{"compound": "Na2Ba3Pd", "space_group": "Cmmm", "method": "r²SCAN", "density [g cm⁻³]": 3.27, "E_compound − E_competing phases [meV per atom]": 27, "atomisation energy per atom [eV/atom]": 2.29, "density of states at the Fermi level [per eV per atom]": 0.62}
{"compound": "brownmillerite-type In2O5Sr2", "method": "r2SCANh", "magnetization M [μB/atom]": 0.00}
{"compound": "gadolinium cobalt boride (GdCo12B6)", "space_group": "R-3m", "method": "r²SCAN", "rigidity modulus [GPa]": 120, "modulus of elasticity in tension [GPa]": 303}
{"compound": "Y-Ni-Al compound YNiAl3", "space_group": "Pnma", "method": "r²SCAN", "magnetization M [μB/atom]": 0.00}
{"compound": "Ni-Sn compound Ni3Sn7", "space_group": "Im-3m", "method": "r²SCAN", "density [g cm⁻³]": 8.20, "E_compound − E_competing phases [meV per atom]": 166, "atomisation energy per atom [eV/atom]": 3.64, "density of states at the Fermi level [per eV per atom]": 0.56}
{"compound": "TlCuHfS3", "space_group": "Cmcm", "method": "BSE on r2SCAN", "S K-edge XLD [Mb]": 0.18, "redshift of the first sulfur K-edge peak from the conduction band onset by the Bethe-Salpeter equation [eV]": -0.4}
{"compound": "B3 BeTe", "method": "r2SCAN's bands fitted to HSE06's (with spin-orbit coupling)", "band-gap energy of the bands employed, from HSE06 with spin-orbit coupling (SOC) [eV]": 2.36}
{"compound": "Mn-Fe-Al compound Mn2Fe3Al4", "space_group": "P-3m1", "method": "r2SCAN, from the optical spectrum", "Drude plasma frequency [eV]": 5.30}
{"compound": "Ga2AlTe3", "space_group": "C2/m", "method": "r²SCAN", "rigidity modulus [GPa]": 10, "modulus of elasticity in tension [GPa]": 24}
{"compound": "Sc-Al compound Sc7Al3", "space_group": "Immm", "system": "wavelength: 800, thickness: 10", "method": "PBEsol, from the optical spectrum", "Drude plasma frequency [eV]": 2.11}
{"compound": "In3S2Se2", "space_group": "C2/m", "method": "linear response in r2SCAN", "λep": 0.66}
{"compound": "LiInGe2O6", "space_group": "Pbca", "method": "HSE", "calculated lowest direct bandgap [eV]": 4.55}